{"formula": "HCl-dosed β-Si3N4(0001) (5.3 nm⁻² HCl on 6.0 nm⁻² NH2 and 6.0 nm⁻² NH)", "case": "one impact of a neutral 25 eV Ar atom, incident along the normal, on a line that passes 1.56 Å from Cl 2.5 Å above the top and 0.60 Å from H 0.7 Å above the top, slab at 0 K, depths below the host's highest atom, negative above it", "xc": "r2SCAN molecular dynamics", "remark": "one trajectory, not a mean", "E_k(projectile) at t = 426.2 fs [eV]": 1.32}
{"formula": "pristine Si(100) in the p(2×2) asymmetric-dimer structure", "case": "one impact of a neutral 25 eV N atom, normal impact, in-plane distance from the aim point 1.79 Å for outermost-layer Si and 0.84 Å for Si at depth 1.4 Å, sample at 0 K, depths referenced to the topmost host atom, negative outward", "xc": "r2SCAN molecular dynamics", "remark": "one trajectory, not a mean", "E_k(projectile) at t = 20.1 fs [eV]": 15.90, "E_k(projectile) at t = 20.7 fs [eV]": 14.70, "E_k(projectile) at t = 37.9 fs [eV]": 12.88, "E_k(projectile) at t = 80 fs [eV]": 1.93, "E_k(projectile) at t = 183.1 fs [eV]": 0.33, "E_k(projectile) at t = 318.1 fs [eV]": 0.18}